With r2SCAN+rVV10, we obtain for the hexagonal La (0001)/cubic BAs (111)B interface, coincidence cell 2 (remark: this method failed a lab check: work of separation) a work of separation per unit area of 2.61 J/m².
Calculations on the In/InAs (110) interface with r2SCAN yield an interface energy E_int of 0.377 J/m².
Calculations on the SiO2 (001) (P4_12_12)/rhombohedral InSe (0001) interface with r2SCAN+rVV10 yield a work of separation per unit area of 0.645 J/m², a closest atomic contact across the interface of 2.09 Å and an interface dipole potential of 2.40 eV.
Calculations on the cubic ZnSe (100)/defect chalcopyrite ZnAl2Se4 (100) interface with r2SCAN+rVV10 yield a work of separation per unit area of 1.68 J/m², a closest atomic contact across the interface of 2.34 Å and an interface dipole potential of 0.391 eV.
With r2SCAN+rVV10, we obtain for Fm-3m LiBr(100) on F-43m GaAs(110) a work of separation per unit area of 0.329 J/m², a closest atomic contact across the interface of 2.67 Å and an interface dipole potential of -0.737 eV.
With r2SCAN+rVV10 with HSE06 band edges, we obtain for cubic CdF2 (110)/tetragonal CuBSe2 (101), coincidence cell 2 a valence-band offset (film minus the substrate) of -4.03 eV and a conduction-band offset (film minus the substrate) of -1.15 eV.
With r2SCAN+rVV10 with HSE06 band edges, we obtain for cubic BaZrO3 (100)/antiferroelectric PbZrO3 (001) a valence-band offset (film minus the substrate) of -0.600 eV and a conduction-band offset (film minus the substrate) of 0.545 eV.
With r2SCAN+rVV10, we obtain for Fm-3m NaCl(100) on I-42d CuInSe2(101), fit 3 a work of separation per unit area of 0.176 J/m², a closest atomic contact across the interface of 2.64 Å and an interface dipole potential of -0.621 eV.
With r2SCAN, we obtain for the TiSi2/GaP (110) interface an interface energy E_int of 1.38 J/m².
With r2SCAN+rVV10 with HSE06 band edges, we obtain for I4/mmm SnF4(001) on F-43m GaAs(110), fit 2 a valence-band offset (film minus the substrate) of -5.36 eV and a conduction-band offset (film minus the substrate) of -1.12 eV.
With r2SCAN+rVV10 with HSE06 band edges, we obtain for cubic SrO (100)/rhombohedral CdCN2 (01-12) a valence-band offset (film minus the substrate) of -0.298 eV and a conduction-band offset (film minus the substrate) of 0.880 eV.
Calculations on the Mo/CdS (10-10) interface with r2SCAN with HSE06 band edges (remark: this method failed a lab check: a barrier's change between two contacts on one III–V crystal; this method failed a lab check: a barrier's change between two nitrides or other such compounds on Si or Ge) yield an n-type barrier height of 0.0265 eV and a p-type barrier height of 2.14 eV.
Calculations on the Au/InAs (110) interface with r2SCAN yield an interface energy E_int of 0.498 J/m².
With r2SCAN, we obtain for orthorhombic FeSb2 in Pnnm, no. 58 a highest magnetic moment on any atom of 2.16 Bohr magnetons, a volume magnetization μ0M of 0.08 T, an unsigned degree of spin polarisation at EF of 21 % and an energetic preference for ferromagnetism over the lowest-lying alternative ordering of -17 meV per magnetic atom.
With r2SCAN+rVV10 with HSE06 band edges, we obtain for the hexagonal V2AlC (10-10)/tetragonal ZnF2 (100) interface (remark: this method failed a lab check: a barrier's change between two metals on one substrate) an n-type barrier height of 1.10 eV and a p-type barrier height of 5.06 eV.
Calculations on rhombohedral FeBO3 (0001)/monoclinic Te2O5 (100) with r2SCAN+rVV10 with HSE06 band edges yield a valence-band offset (film minus the substrate) of 0.380 eV and a conduction-band offset (film minus the substrate) of 0.778 eV.
Calculations on TiTaC2 in R-3m with r2SCAN yield a theoretical electronic band gap of 0.00 eV.
With r2SCAN+rVV10, we obtain for the cubic AlAs (100)/cubic GaAs (100) interface, coincidence cell 2 a closest atomic contact across the interface of 2.44 Å.
Calculations on B1 NaI (110)/enargite-type Cu3PSe4 (010), coincidence cell 2 with r2SCAN+rVV10 with HSE06 band edges yield a valence-band offset (film minus the substrate) of -1.59 eV and a conduction-band offset (film minus the substrate) of 1.81 eV.
Calculations on tetragonal AlGaCu2S4 in I-42m, no. 121 (partner: Ag(001)) with r2SCAN+rVV10 yield a r2SCAN+rVV10 work of adhesion Wad with Ag(001) of 0.85 J/m², a ratio of work of adhesion to work of cohesion for the interface with Ag(001) (DFT, r2SCAN+rVV10) of 0.33 and an interface energy with Ag(001) (r2SCAN+rVV10) of 1.07 J/m².
Calculations on the monoclinic Pd5B2 (100)/B3 BeTe (110) interface with r2SCAN+rVV10 with HSE06 band edges (remark: this method failed a lab check: a barrier's change between two metals on one substrate) yield an n-type barrier height of 1.53 eV and a p-type barrier height of 0.856 eV.
With r2SCAN, we obtain for rhombohedral W9Nb in R-3m, no. 166 a heat of formation of -0.03 eV atom⁻¹.
Calculations on the cubic FeRh (100)/cubic CaO (100) interface with r2SCAN+rVV10 with HSE06 band edges (remark: this method failed a lab check: a barrier's change between two metals on one substrate) yield an n-type barrier height of 2.48 eV and a p-type barrier height of 2.83 eV.
With r2SCAN+rVV10, we obtain for cubic TeO3 in Fd-3m, no. 227 a magnetic moment per atom of 0.00 μ_B/atom.
With r2SCAN+rVV10, we obtain for the cubic CaF2 (111)/cubic GaN (111)A interface, coincidence cell 2 a closest atomic contact across the interface of 1.94 Å.
Calculations on cubic SrO (100)/orthorhombic Sr2Si (001) with r2SCAN+rVV10 with HSE06 band edges yield a valence-band offset (film minus the substrate) of -3.66 eV and a conduction-band offset (film minus the substrate) of 0.327 eV.
With r2SCAN+rVV10, we obtain for the face-centered cubic Pt (111)/t-ZrO2 (101) interface a closest atomic contact across the interface of 2.07 Å and an interface dipole potential of 0.687 eV.
With r2SCAN+rVV10, we obtain for the cubic ZrO2 (111)/trigonal CaMg2Bi2 (0001) interface a work of separation per unit area of 0.755 J/m², a closest atomic contact across the interface of 2.00 Å and an interface dipole potential of -0.440 eV.
With HSE06 + spin-orbit coupling, we obtain for the Si0.875Sn0.125–Ge heterointerface on Si(001) a conduction-band offset (second layer minus the first layer) of 0.421 eV, a valence-band offset (first layer minus the second layer) of -0.566 eV, a theoretical band gap of the first layer of 0.600 eV and a theoretical band gap of the second layer of 0.455 eV.
Calculations on P4/nmm LaOCl(001) on Fm-3m PbS(100) with r2SCAN+rVV10 with HSE06 band edges yield a valence-band offset (film minus the substrate) of -3.37 eV and a conduction-band offset (film minus the substrate) of 1.79 eV.
Calculations on the monoclinic Pd5B2 (100)/4H SiC (11-20) interface with r2SCAN+rVV10 with HSE06 band edges (remark: this method failed a lab check: a barrier's change between two metals on one substrate) yield an n-type barrier height of 1.93 eV and a p-type barrier height of 1.22 eV.
Calculations on the hexagonal V2AlC (0001)/cubic ZnS (110) interface, coincidence cell 3 with r2SCAN+rVV10 with HSE06 band edges (remark: this method failed a lab check: a barrier's change between two metals on one substrate) yield an n-type barrier height of 0.812 eV and a p-type barrier height of 2.59 eV.